{"compound": "trigonal titanium platinum selenide TiPtSe4", "space_group": "P-3m1, trigonal", "system": "neutral v_Pt, 24-atom cell", "method": "PBE+D3(BJ)", "average outward relaxation of the first-neighbor shell around the defect [Å]": -0.182, "maximum host-atom displacement Δr_max [Å]": 0.517}
{"compound": "orthorhombic Au3 Nb1 S2 Se2", "space_group": "Cmm2, orthorhombic", "method": "DFT-PBE", "hole conductivity effective mass (directional harmonic mean) [mₑ]": 0.480, "Voigt–Reuss–Hill shear modulus [GPa]": 17.91, "Young's modulus (Voigt–Reuss–Hill average) [GPa]": 45.60, "largest normal-mode wavenumber at the simulation cell's Brillouin-zone center [cm-1]": 361.2}
{"compound": "orthorhombic tin tungsten oxide SnWO5", "space_group": "Pmma, orthorhombic", "system": "H_O (site 1 of 5), 10% H", "method": "rev-vdW-DF2", "lattice parameter along the a axis [Å]": 3.870, "unit-cell parameter b [Å]": 3.644, "mean distance between the dopant and its 2 nearest neighbours [Å]": 1.954}
{"compound": "(10-10)-oriented hcp ruthenium metal surface", "system": "18.8 Å film", "method": "PET-MAD-S 1.6 (machine-learned potential)", "specific surface energy [J m⁻²]": 3.0}